With r2SCAN, we obtain for S segregated at the Σ3 (111)[1-10] symmetric tilt grain boundary in fcc Cu (one solute atom per 0.66 nm²) (remark: only its sign was checked against measurements) a solute-induced change in the work of separation per solute atom in the Rice-Wang model, lowest-energy site on either fracture surface (negative = embrittling) of -2.20 eV and a Δ(2γ_int), solute at its most stable site on either fracture surface of -0.53 J m-2. With PBEsol, we obtain for fluorine interstitial impurity at the (011) twin interface in MnP-type NiSi (one solute atom per 0.66 nm²) (remark: not checked against measurements) a solute-induced change in the work of separation per solute atom in the Rice-Wang model, lowest-energy site on either fracture surface (negative = embrittling) of -4.94 eV. With PBEsol, we obtain for P substituting for Al at the Σ3 (111)[1-10] symmetric tilt grain boundary in CsCl-type RhAl (one solute atom per 0.61 nm²) (remark: not checked against measurements; the fracture surfaces are metastable) a solute-induced change in the work of separation per solute atom in the Rice-Wang model, lowest-energy site on either fracture surface (negative = embrittling) of -1.36 eV. Calculations on B_Si substitutional defect at the coincidence-site interface of tetragonal-phase WSi2(110) and Ti-terminated TiN(111) (one solute atom per 0.71 nm², matched at 4:9 surface cells, rotated by 0.2°, TiN strained by 1.2% and 0.4%) with PBEsol (remark: the same calculation in r2SCAN missed its lab check; an idealized interface, with no sites tried inside the TiN; the conductor would break within itself first) yield a change in ideal work of separation per segregant atom, Rice-Wang thermodynamic model, segregant on the TiN fracture surface (negative if embrittling) of 1.61 eV. With RPBE, we obtain for Ta segregated at the Σ9 (114)[1-10] symmetric tilt grain boundary in bcc Mo (one solute atom per 0.84 nm²) (remark: only its sign in r2SCAN was checked against measurements) a solute-induced change in the work of separation per solute atom in the Rice-Wang model, lowest-energy site on either fracture surface (negative = embrittling) of 0.44 eV. Calculations on interfacial Mn in the Ru(0001)/N-TiN(111) coincidence interface (N-terminated TiN) (one solute atom per 1.01 nm², matched at 16:13 surface cells, rotated by 13.9°, TiN strained by 0.3% and 0.3%) with PBEsol (remark: the same calculation in r2SCAN missed its lab check; an idealized interface, with no sites tried inside the TiN) yield a change in ideal work of separation per segregant atom, Rice-Wang thermodynamic model, segregant on the TiN fracture surface (negative if embrittling) of -0.47 eV. Calculations on tungsten segregated at the Ru(0001)∥N-terminated wz-AlN(000-1) coincidence interface (one solute atom per 0.76 nm², matched at 4:3 surface cells, rotated by 30°, AlN strained by 0.5% and 0.5%) with r2SCAN (remark: this method missed its lab check; an idealized interface, with no sites tried inside the AlN) yield a Rice-Wang change in work of separation per solute atom, solute on the Ru fracture surface (negative if embrittling) of 0.11 eV and a change in work of separation per unit area (solute on the Ru fracture surface) of 0.02 J m-2. With r2SCAN, we obtain for P at the coincidence interface of Cu(111) with cubic (3C) SiC(111) terminated by Si (one solute atom per 0.72 nm², matched at 13:9 surface cells, rotated by 13.9°, SiC strained by -1.4% and -1.4%) (remark: this method missed its lab check; an idealized interface, with no sites tried inside the SiC; the conductor would break within itself first) a Rice-Wang change in work of separation per solute atom, solute on the Cu fracture surface (negative if embrittling) of -0.06 eV and a change in work of separation per unit area (solute on the Cu fracture surface) of -0.01 J m-2. Calculations on S at the coherent Cu(111)/bilayer h-BN interface (one solute atom per 0.66 nm², matched at 1:1 surface cells, rotated by 0°, BN strained by 0.7% and 0.7%) with rev-vdW-DF2 (remark: the same calculation in r2SCAN missed its lab check; an idealized interface, with no sites tried inside the BN; includes a transfer of charge that parted faces wouldn't have) yield a change in ideal work of separation per segregant atom, Rice-Wang thermodynamic model, segregant on the BN fracture surface (negative if embrittling) of 2.94 eV. Calculations on O solute at the CSL-matched Mo(110)‖Ti(0001) interface (one solute atom per 1.05 nm², matched at 15:14 surface cells, rotated by 0.4°, Ti strained by 1.4% and -0.6%) with r2SCAN (remark: this method missed its lab check; an idealized interface, with no sites tried inside the Ti; the partner has distorted; a lower, rearranged form isn't counted; the host has moments that may be an artifact) yield a Rice-Wang change in work of separation per solute atom, solute on the Ti fracture surface (negative if embrittling) of -1.05 eV and a change in work of separation per unit area (solute on the Ti fracture surface) of -0.16 J m-2. With PBEsol, we obtain for Si at the coincidence interface of Ru(0001) with Si-terminated 3C-SiC(111) (one solute atom per 0.76 nm², matched at 4:3 surface cells, rotated by 30°, SiC strained by 1.4% and 1.4%) (remark: the same calculation in r2SCAN missed its lab check; an idealized interface, with no sites tried inside the SiC; includes a transfer of charge that parted faces wouldn't have) a change in ideal work of separation per segregant atom, Rice-Wang thermodynamic model, segregant on the SiC fracture surface (negative if embrittling) of -0.35 eV. With RPBE, we obtain for an H interstitial at the Σ5 (210)/[001] symmetric tilt GB in Cu3Au-type Al3Sc (one solute atom per 1.12 nm²) (remark: not checked against measurements) a solute-induced change in the work of separation per solute atom in the Rice-Wang model, lowest-energy site on either fracture surface (negative = embrittling) of -0.60 eV. Calculations on interstitial N at the coincidence interface of B20 CoSi(001) with Ru(0001) (one solute atom per 0.96 nm², matched at 5:15 surface cells, rotated by 11.6°, Ru strained by 2.5% and -1.4%) with r2SCAN (remark: this method missed its lab check; an idealized interface, with no sites tried inside the Ru; the host has moments that may be an artifact; the interface was relaxed in a higher electronic state; the conductor would break within itself first) yield a change in ideal work of separation per segregant atom, Rice-Wang thermodynamic model, segregant on the CoSi fracture surface (negative if embrittling) of -1.15 eV and a change in work of separation per unit area, solute on the CoSi fracture surface of -0.19 J m-2. Calculations on fcc Rh Σ9 (221)[1-10] symmetrical tilt grain boundary with Cl impurity (one solute atom per 0.87 nm²) with RPBE (remark: only its sign in r2SCAN was checked against measurements) yield a Δ(2γ_int) per solute atom in the Rice-Wang model, solute in the as-cleaved position (negative = embrittling) of -3.02 eV. Calculations on Cl substituting for Ni at the metastable form of the coincidence interface of Si-terminated NiSi2(111) with N-terminated TiN(111) (one solute atom per 0.88 nm², matched at 7:12 surface cells, rotated by 10.9°, TiN strained by -2.8% and -2.8%) with r2SCAN (remark: this method missed its lab check; an idealized interface, with no sites tried inside the TiN; the clean interface may be only metastable; the fracture surfaces are metastable; a lower, rearranged form isn't counted; the conductor would break within itself first) yield a change in ideal work of separation per segregant atom, Rice-Wang thermodynamic model, segregant on the NiSi2 fracture surface (negative if embrittling) of -1.17 eV and a change in work of separation per unit area, solute on the NiSi2 fracture surface of -0.21 J m-2. With PBEsol, we obtain for TiSi2 (Strukturbericht C54), (011) twin boundary, P on Si site (one solute atom per 1.13 nm², with a the shortest axis and c the longest) (remark: not checked against measurements; the fracture surfaces are metastable) a solute-induced change in the work of separation per solute atom in the Rice-Wang model, lowest-energy site on either fracture surface (negative = embrittling) of -0.43 eV.